Computed values

Crystal, Symmetry, System, Theory, Remark, Energy relative to the Pmc21 ordering [meV per atom]
SnGeSe2, P21/m, Pm order with 0% unlike pairs, PET-OMat-S (machine-learned potential), doubtful: it includes the strain energy of another functional's geometry, 6.584
Cd2SSe, Cc, -, PBE+D3(BJ), -, 2.423
ZnMgO2, Pmn21, -, SevenNet-0 (machine-learned potential), -, -3.231
NiPtSi2, Pmn21, Pm atomic arrangement with 100% mixed pairs, DFT-PBEsol, doubtful: it includes the strain energy of another functional's geometry, 15.50
SnPbS2, P-1, -, rev-vdW-DF2, -, 2.832
Hg2SSe, Pmn21, -, HSE06+D3(BJ), doubtful: it includes the strain energy of another functional's geometry, 1.423
InGaAsP, Pm, -, HSE03, doubtful: it includes the strain energy of another functional's geometry, 13.30